Simulation summary

Formula & Space group & Theory & Result \\
\hline
Sr2ZnPN & #11 & r²SCAN & mean Bader basin volume (Sr) 19.2 Å³; mean Bader basin volume (Zn) 16.0 Å³; mean Bader basin volume (P) 35.0 Å³; mean Bader basin volume (N) 18.9 Å³ \\
K3ScMo3O12 & #29 & r²SCAN & mean Bader basin volume (K) 20.5 Å³; mean Bader basin volume (Sc) 8.4 Å³; mean Bader basin volume (Mo) 11.3 Å³; mean Bader basin volume (O) 18.7 Å³ \\
Cs3AuS2 & #167 & r2SCAN+rVV10 & mean Bader basin volume (Cs) 40.4 Å³; mean Bader basin volume (Au) 34.7 Å³; mean Bader basin volume (S) 36.8 Å³ \\
BaZn2F6 & #12 & r²SCAN & mean Bader basin volume (Ba) 25.5 Å³; mean Bader basin volume (Zn) 8.9 Å³; mean Bader basin volume (F) 15.8 Å³ \\
La3PTe2 & P-3m1 & r2SCAN+rVV10 & mean Bader basin volume (La) 23.9 Å³; mean Bader basin volume (P) 33.4 Å³; mean Bader basin volume (Te) 42.1 Å³ \\
Ta4W3Rh & #47 & r²SCAN & mean Bader basin volume (Ta) 14.4 Å³; mean Bader basin volume (W) 18.7 Å³; mean Bader basin volume (Rh) 18.8 Å³ \\
Ag4Zn8Ge & #25 & r²SCAN & mean Bader basin volume (Ag) 18.5 Å³; mean Bader basin volume (Zn) 14.2 Å³; mean Bader basin volume (Ge) 23.5 Å³ \\
AgSnGeTe3 & P21/m & r2SCAN+rVV10 & mean Bader basin volume (Ag) 20.2 Å³; mean Bader basin volume (Sn) 25.1 Å³; mean Bader basin volume (Ge) 20.0 Å³; mean Bader basin volume (Te) 34.2 Å³ \\